First-principles data

- the reaction Ti(N(CH3)2)2Cl2* + AlH(CH3)2* → Ti(N(CH3)2)2Cl* + AlH(CH3)2Cl* on Al-terminated Al3Ti(110): rev-vdW-DF2 (remark: the program warned about an electronic state) breaking Ti-Cl bond distance at the TS 3.52 Å, d_TS(Cl-Al), forming bond 3.13 Å, TS imaginary mode frequency with a frozen slab (absolute value) 73 1/cm, net Bader charge on the adsorbate in the activated complex -2.20 e, zero-point energy contribution to the forward activation barrier -0.03 eV
- reaction Ti(N(CH3)2)2(NH)Cl* → Ti(N(CH3)2)2(NH)* + Cl* on N/Ti-terminated TiN(100): rev-vdW-DF2 breaking Ti-Cl bond distance at the TS 3.99 Å, TS imaginary mode frequency with a frozen slab (absolute value) 73 1/cm, net Bader charge on the adsorbate in the activated complex -1.02 e, zero-point energy contribution to the forward activation barrier -0.04 eV
- the reaction Ti(N(CH3)2)Cl* → Ti(N(CH3)2)* + Cl* on Al-terminated γ-TiAl(110): rev-vdW-DF2 breaking Ti-Cl bond distance at the TS 3.86 Å, TS imaginary mode frequency with a frozen slab (absolute value) 33 1/cm, net Bader charge on the adsorbate in the activated complex -0.81 e, zero-point energy contribution to the forward activation barrier -0.02 eV
- reaction TiCpCl3* + SiCl3* → TiCpCl2* + SiCl4* on Si-terminated TiSi(210) (axes b < c < a): rev-vdW-DF2 breaking Ti-Cl bond distance at the TS 3.08 Å, d_TS(Cl-Si), forming bond 2.70 Å, TS imaginary mode frequency with a frozen slab (absolute value) 49 1/cm, net Bader charge on the adsorbate in the activated complex -1.18 e, zero-point energy contribution to the forward activation barrier 0.00 eV
- the reaction TiCl2* + H* → TiCl* + HCl* on Si/Ti-terminated C54-TiSi2(131) (axes a < b < c): rev-vdW-DF2 (remark: freeing the products takes more than this barrier; the saddle is mainly another motion than the bond's breaking; a reactant or product has no intact minimum) breaking Ti-Cl bond distance at the TS 3.90 Å, d_TS(Cl-H), forming bond 1.35 Å, TS imaginary mode frequency with a frozen slab (absolute value) 220 1/cm, net Bader charge on the adsorbate in the activated complex 0.16 e, zero-point energy contribution to the forward activation barrier -0.04 eV